Relaxed structures from a DFT study of Ta at the coincidence interface of Ir(111) with N-terminated TiN(111)

They can include metastable forms and reference structures, such as a clean host or a free molecule. Learned potentials proposed many of the starting structures, and made any amorphous part.

A periodic cell (Ir93N52TaTi39), relaxed in r2SCAN with the first 42 atoms held:
185
Lattice="10.8748 0 0 -5.4374 9.4178 0 0.0246 1.0838 21.7513" pbc="T T T"
Ti 7.55 0.943 17.796
Ti -0.409 1.743 17.827
Ti 2.505 2.425 17.762
Ti 5.468 3.04 17.786
Ti 0.479 4.67 17.812
Ti 3.389 5.272 17.8
Ti 1.255 7.512 17.805
Ti 4.16 8.182 17.803
Ti -3.866 8.955 17.81
Ti -0.899 9.644 17.826
Ti 8.428 3.881 17.874
Ti 6.262 5.952 17.871
Ti -1.74 6.808 17.893
N 5.825 1.366 18.747
N 0.884 2.955 18.691
N 3.794 3.553 18.684
N -2.586 10.158 18.69
N 8.801 2.199 18.814
N 6.695 4.219 18.769
N -1.159 5.136 18.775
N 1.765 5.807 18.752
N 4.616 6.474 18.802
N -3.465 7.292 18.777
N -0.461 7.974 18.8
N 5.375 9.483 18.754
N 2.506 8.688 18.97
Ir 9.23 3.09 20.644
Ir 5.172 5.687 20.643
Ir -1.414 7.909 20.645
Ir 1.109 3.146 20.675
Ir 3.842 3.274 20.67
Ir 6.533 3.368 20.664
Ir -0.319 5.431 20.665
Ir 2.393 5.567 20.666
Ir 1.184 7.924 20.712
Ir 3.858 7.929 20.713
Ir 6.763 7.881 20.669
Ir 2.51 10.25 20.707
Ir 5.287 10.157 20.667
Ir -2.848 10.258 20.674
Ir -0.138 10.369 20.663
Ir 7.953 5.562 20.823
Ir -0.23 1.309 1.111
Ir 2.493 1.341 1.102
Ir 7.892 1.318 1.105
Ir 5.187 1.371 1.111
Ir -1.6 3.641 1.144
Ir 1.111 3.662 1.109
Ir 3.827 3.705 1.114
Ir 6.526 3.718 1.149
Ir -0.198 6.028 1.112
Ir 2.489 6.028 1.136
Ir -2.893 6.066 1.149
Ir 5.22 6.075 1.104
Ir -4.259 8.401 1.109
Ir -1.557 8.416 1.113
Ir 1.126 8.407 1.136
Ir 3.868 8.394 1.131
Ir 9.287 0.545 3.325
Ir 1.128 0.558 3.33
Ir 3.841 0.561 3.347
Ir 6.569 0.552 3.319
Ir -0.239 2.902 3.329
Ir 2.481 2.906 3.338
Ir 5.214 2.903 3.35
Ir 7.926 2.898 3.338
Ir -1.583 5.258 3.348
Ir 1.139 5.257 3.323
Ir 3.863 5.273 3.337
Ir 6.582 5.26 3.329
Ir -2.944 7.616 3.348
Ir -0.212 7.623 3.342
Ir 2.502 7.614 3.321
Ir 5.223 7.618 3.316
Ir -0.213 4.479 5.548
Ir 2.498 4.487 5.534
Ir 5.224 4.472 5.55
Ir -1.574 6.839 5.542
Ir 1.131 2.128 5.563
Ir 3.845 2.127 5.563
Ir 6.56 2.115 5.564
Ir 9.284 2.113 5.56
Ir 7.951 4.475 5.552
Ir 1.142 6.835 5.551
Ir 3.862 6.825 5.558
Ir 6.582 6.823 5.551
Ir -2.955 9.198 5.563
Ir -0.235 9.182 5.551
Ir 2.488 9.181 5.561
Ir 5.206 9.182 5.554
Ir 3.889 3.72 7.744
Ir -0.254 1.336 7.776
Ir 7.928 1.308 7.762
Ir 2.436 1.378 7.802
Ir 5.157 1.363 7.795
Ir 6.577 3.644 7.785
Ir -1.549 3.667 7.77
Ir 1.197 3.748 7.779
Ir -2.921 6.017 7.759
Ir 5.222 5.994 7.767
Ir -0.208 6.073 7.765
Ir 2.533 6.086 7.772
Ir -4.338 8.383 7.772
Ir -1.631 8.415 7.774
Ir 1.116 8.434 7.786
Ir 3.867 8.398 7.776
Ir 3.601 0.595 9.948
Ir 6.415 0.606 9.92
Ir 8.142 2.699 9.921
Ir -0.022 2.922 9.948
Ir 2.697 3.162 9.907
Ir 6.722 5.145 9.884
Ir -1.488 5.218 9.932
Ir 1.222 5.395 9.924
Ir -3.023 7.553 9.942
Ir -0.287 7.689 9.93
Ir 2.519 7.79 9.933
Ir 5.13 7.359 9.954
Ir -4.611 9.811 9.956
Ta 5.331 2.979 10.359
N 3.793 3.558 11.667
N 4.62 6.56 11.747
N 5.868 1.475 11.76
N 8.749 2.16 11.772
N 0.791 2.873 11.806
N 6.555 4.321 11.76
N 1.663 5.745 11.84
N 2.536 8.68 11.752
N 5.441 9.456 11.757
N 3.005 0.7 11.872
N -1.311 5.075 11.905
N -3.323 7.271 11.896
N -0.374 7.93 11.902
Ti 1.283 1.163 12.734
Ti 2.108 4.038 12.692
Ti 2.91 7.01 12.731
Ti 7.136 2.682 12.795
Ti -0.866 3.352 12.77
Ti 4.951 4.94 12.778
Ti 7.871 5.546 12.759
Ti 0.003 6.223 12.78
Ti 5.841 7.763 12.78
Ti -2.037 8.428 12.778
Ti 0.877 9.195 12.773
Ti 3.767 9.909 12.772
Ti 4.186 1.884 12.91
N 7.529 0.96 14.079
N -0.426 1.692 14.079
N 2.507 2.418 14.079
N 5.442 3.13 14.088
N 8.356 3.863 14.109
N 0.413 4.586 14.1
N 3.343 5.308 14.069
N 6.258 6.032 14.091
N -1.69 6.744 14.138
N 1.268 7.486 14.095
N 4.184 8.217 14.072
N -3.771 8.934 14.112
N -0.822 9.634 14.117
Ti 0.833 2.9 15.249
Ti 5.873 1.406 15.3
Ti 8.756 2.156 15.306
Ti 3.79 3.63 15.269
Ti 6.667 4.311 15.301
Ti -1.276 5.068 15.319
Ti 1.718 5.799 15.277
Ti 4.609 6.55 15.293
Ti -3.373 7.236 15.315
Ti -0.4 7.963 15.314
Ti 2.53 8.679 15.287
Ti 5.398 9.45 15.291
Ti -2.518 10.125 15.287
N 2.102 4.11 16.446
N 1.236 1.212 16.454
N 4.18 1.912 16.451
N 7.12 2.636 16.499
N -0.839 3.387 16.478
N 5.023 4.824 16.479
N 7.945 5.553 16.523
N 0.014 6.282 16.486
N 2.926 7.008 16.501
N 5.832 7.732 16.494
N -2.104 8.436 16.488
N 0.844 9.16 16.508
N 3.756 9.898 16.507

A periodic cell (Ir93N52TaTi39), relaxed in r2SCAN with the first 42 atoms held:
185
Lattice="10.8748 0 0 -5.4374 9.4178 0 0.0246 1.0838 21.7513" pbc="T T T"
Ti 7.55 0.943 17.796
Ti -0.409 1.743 17.827
Ti 2.505 2.425 17.762
Ti 5.468 3.04 17.786
Ti 0.479 4.67 17.812
Ti 3.389 5.272 17.8
Ti 1.255 7.512 17.805
Ti 4.16 8.182 17.803
Ti -3.866 8.955 17.81
Ti -0.899 9.644 17.826
Ti 8.428 3.881 17.874
Ti 6.262 5.952 17.871
Ti -1.74 6.808 17.893
N 5.825 1.366 18.747
N 0.884 2.955 18.691
N 3.794 3.553 18.684
N -2.586 10.158 18.69
N 8.801 2.199 18.814
N 6.695 4.219 18.769
N -1.159 5.136 18.775
N 1.765 5.807 18.752
N 4.616 6.474 18.802
N -3.465 7.292 18.777
N -0.461 7.974 18.8
N 5.375 9.483 18.754
N 2.506 8.688 18.97
Ir 9.23 3.09 20.644
Ir 5.172 5.687 20.643
Ir -1.414 7.909 20.645
Ir 1.109 3.146 20.675
Ir 3.842 3.274 20.67
Ir 6.533 3.368 20.664
Ir -0.319 5.431 20.665
Ir 2.393 5.567 20.666
Ir 1.184 7.924 20.712
Ir 3.858 7.929 20.713
Ir 6.763 7.881 20.669
Ir 2.51 10.25 20.707
Ir 5.287 10.157 20.667
Ir -2.848 10.258 20.674
Ir -0.138 10.369 20.663
Ir 7.953 5.562 20.823
Ir -0.235 1.31 1.113
Ir 2.487 1.343 1.1
Ir 7.887 1.321 1.105
Ir 5.181 1.374 1.108
Ir -1.605 3.645 1.147
Ir 1.105 3.663 1.112
Ir 3.821 3.709 1.116
Ir 6.519 3.722 1.147
Ir -0.202 6.025 1.11
Ir 2.482 6.03 1.143
Ir -2.9 6.065 1.149
Ir 5.213 6.077 1.108
Ir -4.266 8.401 1.107
Ir -1.564 8.415 1.125
Ir 1.122 8.409 1.138
Ir 3.861 8.396 1.133
Ir 9.279 0.549 3.327
Ir 1.122 0.559 3.328
Ir 3.837 0.565 3.335
Ir 6.562 0.555 3.318
Ir -0.246 2.905 3.333
Ir 2.472 2.911 3.338
Ir 7.915 2.902 3.338
Ir 1.13 5.262 3.339
Ir 3.851 5.276 3.347
Ir 6.566 5.263 3.339
Ir -2.955 7.617 3.342
Ir -0.227 7.626 3.344
Ir 2.492 7.62 3.328
Ir 5.212 7.622 3.319
Ir 5.207 2.909 3.35
Ir -1.598 5.257 3.357
Ir 3.835 2.122 5.539
Ir -1.596 6.835 5.547
Ir 1.118 6.845 5.541
Ir 6.572 6.838 5.544
Ir 1.127 2.128 5.562
Ir 6.543 2.121 5.559
Ir 9.273 2.121 5.56
Ir -0.225 4.479 5.56
Ir 2.489 4.488 5.555
Ir 5.2 4.478 5.574
Ir 7.919 4.472 5.569
Ir 3.851 6.832 5.571
Ir -2.961 9.197 5.556
Ir -0.247 9.192 5.556
Ir 2.484 9.189 5.567
Ir 5.197 9.187 5.561
Ir -0.271 1.344 7.772
Ir 7.896 1.317 7.787
Ir 2.439 1.365 7.792
Ir 5.148 1.356 7.778
Ir 6.558 3.642 7.788
Ir -1.583 3.68 7.775
Ir 1.153 3.724 7.764
Ir 3.856 3.689 7.79
Ir -2.95 6.016 7.769
Ir 5.204 5.982 7.825
Ir -0.224 6.074 7.762
Ir 2.528 6.078 7.783
Ir -4.352 8.388 7.785
Ir -1.633 8.405 7.771
Ir 1.11 8.43 7.774
Ir 3.844 8.427 7.772
Ir 6.383 0.72 9.937
Ir 8.101 2.754 9.943
Ir -0.103 2.95 9.943
Ir 6.63 5.081 9.919
Ir -1.532 5.236 9.941
Ir 1.165 5.39 9.907
Ir -3.003 7.542 9.936
Ir 5.225 7.513 9.945
Ir -0.269 7.705 9.933
Ir 2.502 7.805 9.926
Ir 0.919 0.513 9.952
Ir 3.636 0.552 9.957
Ir 2.589 2.99 9.953
Ta 3.829 5.319 10.209
N 3.753 3.696 11.632
N 5.458 9.425 11.725
N 5.906 1.424 11.758
N 8.754 2.165 11.764
N 0.776 2.865 11.794
N 6.652 4.407 11.821
N 1.696 5.738 11.837
N 4.618 6.508 11.752
N 2.555 8.671 11.757
N 2.999 0.677 11.865
N -1.281 5.081 11.906
N -3.317 7.285 11.897
N -0.361 7.916 11.905
Ti 4.245 1.951 12.621
Ti 7.112 2.699 12.707
Ti 2.052 4.028 12.732
Ti 1.276 1.155 12.758
Ti -0.877 3.348 12.788
Ti 7.921 5.582 12.77
Ti 0.024 6.221 12.801
Ti 2.905 7.011 12.781
Ti 5.842 7.739 12.798
Ti -2.019 8.427 12.796
Ti 0.899 9.171 12.764
Ti 3.786 9.901 12.757
Ti 5.045 4.832 12.887
N 2.516 2.418 14.05
N 7.539 0.956 14.071
N -0.425 1.687 14.071
N 5.438 3.121 14.059
N 8.362 3.859 14.111
N 0.419 4.581 14.109
N 3.351 5.311 14.083
N 6.275 6.033 14.114
N -1.664 6.754 14.148
N 1.274 7.483 14.11
N 4.193 8.207 14.073
N -3.768 8.933 14.104
N -0.818 9.657 14.094
Ti 5.859 1.432 15.252
Ti 8.753 2.147 15.296
Ti 0.803 2.901 15.266
Ti 3.769 3.62 15.251
Ti 6.705 4.333 15.313
Ti -1.254 5.077 15.327
Ti 1.737 5.794 15.289
Ti 4.613 6.544 15.311
Ti -3.363 7.242 15.319
Ti -0.376 7.952 15.324
Ti 2.535 8.683 15.291
Ti 5.405 9.446 15.286
Ti -2.502 10.143 15.257
N 1.246 1.21 16.447
N 4.184 1.91 16.438
N 2.106 4.101 16.448
N 7.118 2.631 16.489
N -0.837 3.383 16.483
N 5.027 4.815 16.474
N 7.949 5.551 16.532
N 0.016 6.288 16.496
N 2.933 7.007 16.509
N 5.838 7.732 16.498
N -2.092 8.447 16.479
N 0.847 9.17 16.497
N 3.758 9.9 16.508

A periodic cell (Ir93N52TaTi39), relaxed in r2SCAN with the first 42 atoms held:
185
Lattice="10.8748 0 0 -5.4374 9.4178 0 0.0246 1.0838 21.7513" pbc="T T T"
Ti 7.55 0.943 17.796
Ti -0.409 1.743 17.827
Ti 2.505 2.425 17.762
Ti 5.468 3.04 17.786
Ti 0.479 4.67 17.812
Ti 3.389 5.272 17.8
Ti 1.255 7.512 17.805
Ti 4.16 8.182 17.803
Ti -3.866 8.955 17.81
Ti -0.899 9.644 17.826
Ti 8.428 3.881 17.874
Ti 6.262 5.952 17.871
Ti -1.74 6.808 17.893
N 5.825 1.366 18.747
N 0.884 2.955 18.691
N 3.794 3.553 18.684
N -2.586 10.158 18.69
N 8.801 2.199 18.814
N 6.695 4.219 18.769
N -1.159 5.136 18.775
N 1.765 5.807 18.752
N 4.616 6.474 18.802
N -3.465 7.292 18.777
N -0.461 7.974 18.8
N 5.375 9.483 18.754
N 2.506 8.688 18.97
Ir 9.23 3.09 20.644
Ir 5.172 5.687 20.643
Ir -1.414 7.909 20.645
Ir 1.109 3.146 20.675
Ir 3.842 3.274 20.67
Ir 6.533 3.368 20.664
Ir -0.319 5.431 20.665
Ir 2.393 5.567 20.666
Ir 1.184 7.924 20.712
Ir 3.858 7.929 20.713
Ir 6.763 7.881 20.669
Ir 2.51 10.25 20.707
Ir 5.287 10.157 20.667
Ir -2.848 10.258 20.674
Ir -0.138 10.369 20.663
Ir 7.953 5.562 20.823
Ir -0.233 1.308 1.111
Ir 2.49 1.34 1.099
Ir 7.89 1.319 1.106
Ir 5.184 1.369 1.107
Ir -1.6 3.643 1.146
Ir 1.108 3.66 1.109
Ir 3.824 3.706 1.116
Ir 6.524 3.719 1.144
Ir -0.199 6.026 1.11
Ir 2.485 6.029 1.136
Ir 5.218 6.076 1.103
Ir -4.261 8.399 1.108
Ir -1.559 8.413 1.116
Ir 1.123 8.408 1.137
Ir 3.865 8.394 1.133
Ir -2.895 6.066 1.152
Ir 9.283 0.546 3.325
Ir 1.124 0.555 3.326
Ir 3.836 0.562 3.342
Ir 6.564 0.553 3.318
Ir -0.24 2.901 3.333
Ir 2.479 2.906 3.329
Ir 5.211 2.906 3.34
Ir 7.923 2.9 3.335
Ir 1.135 5.259 3.331
Ir 3.857 5.271 3.331
Ir 6.577 5.258 3.33
Ir -2.949 7.613 3.35
Ir 2.495 7.616 3.322
Ir 5.217 7.616 3.318
Ir -1.588 5.254 3.358
Ir -0.22 7.623 3.352
Ir 6.546 2.128 5.548
Ir 2.499 4.487 5.543
Ir 3.855 6.815 5.549
Ir 6.57 6.819 5.549
Ir 1.141 2.126 5.553
Ir 3.838 2.129 5.558
Ir 9.283 2.114 5.56
Ir -0.211 4.474 5.551
Ir 5.211 4.468 5.553
Ir 7.935 4.47 5.567
Ir -1.583 6.835 5.551
Ir 1.137 6.834 5.553
Ir -2.958 9.193 5.556
Ir -0.245 9.198 5.552
Ir 2.483 9.188 5.557
Ir 5.199 9.179 5.552
Ir -1.549 3.683 7.748
Ir -4.338 8.363 7.749
Ir 1.088 8.434 7.748
Ir -0.251 1.327 7.762
Ir 7.912 1.321 7.773
Ir 2.444 1.369 7.822
Ir 5.161 1.363 7.781
Ir 1.191 3.738 7.78
Ir 3.878 3.703 7.759
Ir 6.579 3.652 7.809
Ir -2.936 6.023 7.767
Ir 5.218 5.977 7.784
Ir -0.211 6.062 7.77
Ir 2.526 6.086 7.789
Ir -1.628 8.416 7.776
Ir 3.849 8.402 7.768
Ir 6.406 0.679 9.933
Ir 8.106 2.816 9.902
Ir -0.015 2.907 9.948
Ir 2.72 3.116 9.936
Ir 6.669 5.122 9.945
Ir -1.513 5.224 9.933
Ir 1.205 5.364 9.942
Ir 5.113 7.384 9.949
Ir -3.023 7.545 9.934
Ir -0.282 7.692 9.928
Ir 2.425 7.78 9.882
Ir -4.506 9.811 9.914
Ir 3.659 0.579 9.981
Ta 9.245 0.52 10.295
N 3.721 3.609 11.651
N 4.617 6.586 11.74
N 2.625 8.727 11.747
N 5.935 1.401 11.757
N 8.761 2.091 11.77
N 0.753 2.848 11.818
N 6.662 4.398 11.797
N 1.652 5.757 11.845
N 5.381 9.493 11.759
N 2.976 0.677 11.864
N -1.302 5.072 11.909
N -3.322 7.282 11.893
N -0.365 7.926 11.901
Ti 4.25 1.927 12.614
Ti 4.937 4.851 12.618
Ti 7.094 2.701 12.726
Ti 2.065 4.039 12.678
Ti 2.922 6.991 12.739
Ti 1.285 1.163 12.784
Ti -0.874 3.361 12.8
Ti 7.903 5.585 12.807
Ti -0.002 6.225 12.793
Ti 5.851 7.746 12.789
Ti -2.022 8.426 12.799
Ti 0.891 9.166 12.791
Ti 3.765 9.902 13.022
N 5.431 3.127 14.032
N 3.365 5.304 14.041
N 7.525 0.958 14.116
N -0.422 1.701 14.127
N 2.508 2.42 14.054
N 8.349 3.85 14.105
N 0.411 4.582 14.107
N 6.265 6.042 14.098
N -1.675 6.757 14.144
N 1.281 7.482 14.101
N 4.19 8.199 14.113
N -3.774 8.939 14.11
N -0.819 9.655 14.09
Ti 3.783 3.62 15.209
Ti 5.878 1.403 15.261
Ti 8.744 2.175 15.329
Ti 0.799 2.896 15.266
Ti 6.681 4.348 15.29
Ti -1.27 5.082 15.331
Ti 1.711 5.792 15.276
Ti 4.616 6.548 15.277
Ti -3.358 7.266 15.323
Ti -0.384 7.942 15.322
Ti 2.521 8.663 15.325
Ti 5.42 9.441 15.327
Ti -2.489 10.14 15.26
N 4.183 1.921 16.43
N 2.114 4.108 16.435
N 1.256 1.216 16.456
N 7.103 2.645 16.492
N -0.838 3.392 16.492
N 5.021 4.814 16.459
N 7.937 5.552 16.525
N 0.018 6.284 16.497
N 2.931 6.991 16.505
N 5.838 7.722 16.501
N -2.092 8.449 16.485
N 0.84 9.167 16.508
N 3.756 9.898 16.522

A periodic cell (Ir92N52TaTi39), relaxed in r2SCAN with the first 42 atoms held:
184
Lattice="10.8748 0 0 -5.4374 9.4178 0 0.0246 1.0838 21.7513" pbc="T T T"
Ti 7.55 0.943 17.796
Ti -0.409 1.743 17.827
Ti 2.505 2.425 17.762
Ti 5.468 3.04 17.786
Ti 0.479 4.67 17.812
Ti 3.389 5.272 17.8
Ti 1.255 7.512 17.805
Ti 4.16 8.182 17.803
Ti -3.866 8.955 17.81
Ti -0.899 9.644 17.826
Ti 8.428 3.881 17.874
Ti 6.262 5.952 17.871
Ti -1.74 6.808 17.893
N 5.825 1.366 18.747
N 0.884 2.955 18.691
N 3.794 3.553 18.684
N -2.586 10.158 18.69
N 8.801 2.199 18.814
N 6.695 4.219 18.769
N -1.159 5.136 18.775
N 1.765 5.807 18.752
N 4.616 6.474 18.802
N -3.465 7.292 18.777
N -0.461 7.974 18.8
N 5.375 9.483 18.754
N 2.506 8.688 18.97
Ir 9.23 3.09 20.644
Ir 5.172 5.687 20.643
Ir -1.414 7.909 20.645
Ir 1.109 3.146 20.675
Ir 3.842 3.274 20.67
Ir 6.533 3.368 20.664
Ir -0.319 5.431 20.665
Ir 2.393 5.567 20.666
Ir 1.184 7.924 20.712
Ir 3.858 7.929 20.713
Ir 6.763 7.881 20.669
Ir 2.51 10.25 20.707
Ir 5.287 10.157 20.667
Ir -2.848 10.258 20.674
Ir -0.138 10.369 20.663
Ir 7.953 5.562 20.823
Ir -0.221 1.309 1.114
Ir 2.502 1.342 1.105
Ir 7.9 1.322 1.106
Ir 5.196 1.374 1.113
Ir -1.59 3.645 1.147
Ir 1.119 3.663 1.111
Ir 3.835 3.708 1.116
Ir -0.189 6.03 1.112
Ir 2.496 6.032 1.141
Ir 5.229 6.077 1.108
Ir -4.252 8.403 1.111
Ir -1.548 8.416 1.116
Ir 1.135 8.411 1.14
Ir 3.876 8.397 1.134
Ir 6.539 3.722 1.161
Ir -2.883 6.068 1.151
Ir 9.305 0.549 3.329
Ir 1.144 0.564 3.338
Ir 3.856 0.566 3.348
Ir 6.585 0.554 3.323
Ir -0.218 2.908 3.329
Ir 2.499 2.915 3.339
Ir 7.945 2.902 3.342
Ir 1.155 5.267 3.336
Ir 3.879 5.279 3.342
Ir 6.593 5.269 3.335
Ir -2.929 7.622 3.349
Ir 2.517 7.621 3.329
Ir 5.237 7.627 3.321
Ir 5.23 2.906 3.355
Ir -1.569 5.26 3.356
Ir -0.199 7.628 3.356
Ir 9.304 2.127 5.542
Ir 2.526 4.496 5.547
Ir 6.599 6.819 5.535
Ir 1.162 2.13 5.567
Ir 3.882 2.142 5.553
Ir 6.588 2.126 5.567
Ir -0.19 4.481 5.553
Ir 5.241 4.48 5.565
Ir 7.964 4.475 5.57
Ir -1.559 6.842 5.551
Ir 1.167 6.846 5.562
Ir 3.891 6.84 5.575
Ir -2.938 9.198 5.567
Ir -0.215 9.201 5.565
Ir 2.521 9.197 5.568
Ir 5.232 9.195 5.579
Ir -0.186 1.344 7.837
Ir 7.958 1.328 7.777
Ir 2.509 1.387 7.785
Ir 5.201 1.368 7.807
Ir -1.519 3.666 7.772
Ir 1.226 3.748 7.775
Ir 3.913 3.716 7.758
Ir 6.609 3.663 7.797
Ir -2.903 6.032 7.762
Ir 5.264 6.005 7.785
Ir -0.182 6.077 7.771
Ir 2.567 6.094 7.788
Ir -4.317 8.422 7.818
Ir -1.598 8.415 7.771
Ir 1.147 8.448 7.779
Ir 3.9 8.422 7.803
Ir 3.686 0.566 9.945
Ir 6.487 0.694 9.944
Ir 8.183 2.726 9.95
Ir 0.002 2.963 9.917
Ir 2.722 3.11 9.931
Ir 6.731 5.084 9.934
Ir -1.479 5.226 9.941
Ir 1.248 5.414 9.931
Ir -3.003 7.53 9.935
Ir -0.26 7.705 9.93
Ir 2.511 7.842 9.932
Ir 5.11 7.37 9.981
Ta -4.425 9.854 10.127
N 5.875 1.389 11.738
N 3.688 3.59 11.654
N 2.75 0.666 11.758
N 8.724 2.152 11.797
N 0.736 2.792 11.806
N 6.633 4.397 11.793
N 1.631 5.747 11.85
N 4.609 6.544 11.755
N 2.545 8.662 11.762
N 5.392 9.443 11.78
N -1.316 5.08 11.915
N -3.348 7.26 11.894
N -0.41 7.92 11.9
Ti 4.152 1.873 12.562
Ti 4.908 4.816 12.641
Ti 7.043 2.68 12.692
Ti 2.022 4.021 12.675
Ti 2.904 6.976 12.737
Ti -0.909 3.351 12.767
Ti 7.881 5.567 12.814
Ti -0.02 6.227 12.804
Ti 5.827 7.731 12.785
Ti -2.07 8.423 12.791
Ti 0.874 9.148 12.758
Ti 3.737 9.902 12.797
Ti 1.22 1.185 12.957
N 5.402 3.113 14.023
N 7.497 0.943 14.072
N -0.465 1.689 14.109
N 2.491 2.412 14.058
N 8.325 3.853 14.11
N 0.391 4.572 14.11
N 3.342 5.296 14.051
N 6.245 6.03 14.11
N -1.7 6.757 14.143
N 1.25 7.472 14.103
N 4.165 8.199 14.086
N -3.793 8.913 14.132
N -0.872 9.657 14.062
Ti 5.836 1.403 15.242
Ti 3.745 3.588 15.197
Ti 8.731 2.15 15.285
Ti 0.773 2.916 15.29
Ti 6.663 4.334 15.294
Ti -1.288 5.08 15.33
Ti 1.702 5.794 15.281
Ti 4.602 6.519 15.29
Ti -3.383 7.273 15.319
Ti -0.411 7.943 15.315
Ti 2.502 8.666 15.299
Ti 5.371 9.424 15.322
Ti -2.521 10.129 15.276
N 4.174 1.913 16.433
N 2.096 4.103 16.439
N 1.229 1.211 16.457
N 7.087 2.63 16.476
N -0.86 3.389 16.49
N 5.011 4.811 16.457
N 7.924 5.538 16.522
N 0.005 6.285 16.494
N 2.92 6.995 16.499
N 5.819 7.72 16.501
N -2.104 8.443 16.491
N 0.829 9.165 16.496
N 3.735 9.893 16.515

A periodic cell (Ir92N52TaTi39), relaxed in r2SCAN with the first 42 atoms held:
184
Lattice="10.8748 0 0 -5.4374 9.4178 0 0.0246 1.0838 21.7513" pbc="T T T"
Ti 7.55 0.943 17.796
Ti -0.409 1.743 17.827
Ti 2.505 2.425 17.762
Ti 5.468 3.04 17.786
Ti 0.479 4.67 17.812
Ti 3.389 5.272 17.8
Ti 1.255 7.512 17.805
Ti 4.16 8.182 17.803
Ti -3.866 8.955 17.81
Ti -0.899 9.644 17.826
Ti 8.428 3.881 17.874
Ti 6.262 5.952 17.871
Ti -1.74 6.808 17.893
N 5.825 1.366 18.747
N 0.884 2.955 18.691
N 3.794 3.553 18.684
N -2.586 10.158 18.69
N 8.801 2.199 18.814
N 6.695 4.219 18.769
N -1.159 5.136 18.775
N 1.765 5.807 18.752
N 4.616 6.474 18.802
N -3.465 7.292 18.777
N -0.461 7.974 18.8
N 5.375 9.483 18.754
N 2.506 8.688 18.97
Ir 9.23 3.09 20.644
Ir 5.172 5.687 20.643
Ir -1.414 7.909 20.645
Ir 1.109 3.146 20.675
Ir 3.842 3.274 20.67
Ir 6.533 3.368 20.664
Ir -0.319 5.431 20.665
Ir 2.393 5.567 20.666
Ir 1.184 7.924 20.712
Ir 3.858 7.929 20.713
Ir 6.763 7.881 20.669
Ir 2.51 10.25 20.707
Ir 5.287 10.157 20.667
Ir -2.848 10.258 20.674
Ir -0.138 10.369 20.663
Ir 7.953 5.562 20.823
Ir -0.239 1.304 1.112
Ir 2.485 1.334 1.104
Ir 7.884 1.313 1.106
Ir 5.178 1.362 1.11
Ir -1.608 3.64 1.15
Ir 1.103 3.655 1.113
Ir 3.815 3.698 1.116
Ir 6.517 3.713 1.145
Ir -0.206 6.019 1.114
Ir 2.477 6.022 1.139
Ir 5.211 6.069 1.107
Ir -4.267 8.394 1.112
Ir -1.567 8.406 1.12
Ir 1.118 8.401 1.139
Ir 3.86 8.388 1.135
Ir -2.909 6.054 1.166
Ir 1.113 0.547 3.331
Ir 6.553 0.54 3.321
Ir 9.271 0.535 3.328
Ir 3.827 0.552 3.348
Ir -0.251 2.889 3.332
Ir 2.466 2.897 3.349
Ir 5.197 2.89 3.346
Ir 7.909 2.885 3.338
Ir 1.127 5.248 3.341
Ir 6.555 5.244 3.34
Ir 3.843 5.261 3.338
Ir 2.488 7.605 3.329
Ir 5.208 7.609 3.318
Ir -1.597 5.235 3.362
Ir -2.959 7.602 3.354
Ir -0.227 7.609 3.353
Ir 5.2 4.456 5.545
Ir -1.597 6.806 5.541
Ir -2.975 9.16 5.546
Ir 1.117 2.109 5.572
Ir 3.817 2.115 5.574
Ir 6.53 2.104 5.565
Ir 9.265 2.105 5.565
Ir 7.913 4.449 5.571
Ir -0.238 4.46 5.555
Ir 2.484 4.463 5.568
Ir 1.126 6.817 5.567
Ir 3.843 6.807 5.567
Ir 6.554 6.804 5.562
Ir -0.263 9.176 5.564
Ir 2.468 9.172 5.562
Ir 5.184 9.173 5.56
Ir -0.279 1.318 7.771
Ir 2.431 1.347 7.799
Ir 5.132 1.344 7.791
Ir 7.886 1.298 7.779
Ir -1.579 3.647 7.786
Ir 6.534 3.63 7.795
Ir 1.178 3.716 7.808
Ir 3.827 3.672 7.835
Ir 5.199 5.949 7.785
Ir -2.952 5.994 7.764
Ir -0.226 6.047 7.767
Ir 2.517 6.052 7.789
Ir -4.369 8.361 7.774
Ir -1.654 8.375 7.763
Ir 1.098 8.412 7.773
Ir 3.842 8.385 7.777
Ir 6.375 0.684 9.947
Ir 8.059 2.718 9.944
Ir -0.118 2.955 9.919
Ir 6.665 5.061 9.931
Ir -1.529 5.222 9.928
Ir 1.223 5.397 9.916
Ir 5.078 7.337 9.944
Ir -3.068 7.509 9.934
Ir -0.286 7.675 9.932
Ir 2.48 7.852 9.934
Ir -4.59 9.853 9.936
Ir -1.791 9.879 9.905
Ta 2.514 2.811 10.259
N 0.908 2.939 11.738
N 3.711 3.609 11.715
N 5.464 9.475 11.749
N 3.002 0.813 11.806
N 5.924 1.429 11.767
N 8.781 2.188 11.754
N 6.674 4.41 11.807
N 1.666 5.747 11.839
N 4.635 6.57 11.751
N 2.566 8.689 11.753
N -1.282 5.091 11.902
N -3.299 7.3 11.896
N -0.37 7.947 11.898
Ti 4.971 4.874 12.646
Ti 4.306 1.953 12.713
Ti 7.138 2.709 12.728
Ti 2.929 7.008 12.71
Ti 1.292 1.189 12.758
Ti -0.81 3.369 12.76
Ti 7.929 5.598 12.806
Ti 0.014 6.251 12.776
Ti 5.863 7.784 12.757
Ti -2.025 8.498 12.766
Ti 0.912 9.182 12.776
Ti 3.79 9.934 12.768
Ti 2.102 4.128 12.876
N 7.552 0.967 14.072
N -0.405 1.716 14.062
N 2.518 2.422 14.091
N 5.456 3.145 14.064
N 8.376 3.87 14.099
N 0.417 4.6 14.119
N 3.379 5.323 14.067
N 6.279 6.052 14.1
N -1.67 6.786 14.136
N 1.282 7.491 14.104
N 4.2 8.224 14.066
N -3.756 8.954 14.097
N -0.814 9.672 14.092
Ti 5.886 1.408 15.276
Ti 8.758 2.171 15.289
Ti 0.812 2.908 15.282
Ti 3.8 3.624 15.259
Ti 6.693 4.343 15.296
Ti -1.245 5.083 15.319
Ti 1.717 5.822 15.3
Ti 4.617 6.54 15.27
Ti -3.355 7.274 15.317
Ti -0.389 7.963 15.316
Ti 2.545 8.691 15.289
Ti 5.412 9.458 15.282
Ti -2.503 10.168 15.262
N 4.195 1.922 16.443
N 2.116 4.117 16.448
N 1.248 1.218 16.453
N 7.124 2.645 16.485
N -0.835 3.394 16.487
N 5.036 4.827 16.47
N 7.946 5.563 16.517
N 0.02 6.297 16.498
N 2.941 7.015 16.502
N 5.841 7.74 16.485
N -2.091 8.452 16.481
N 0.853 9.173 16.501
N 3.763 9.904 16.503
